DFT results

Ba3Mg2Cd2Au4 (Imm2, no. 44); SevenNet-0 (machine-learned potential); bulk modulus: 37 GPa